c-silicon, complex of a lattice vacancy and a substitutional Se atom (V(Si)–Se(Si)), charge +1, spin 1/2, about Cs symmetry, nucleus: Si with 4 Si at 2.36 Å, 3.81 Å from the atom with the most spin by r2SCAN on HSE06 geometries => Voronoi atomic spin population ρ 0.036 electrons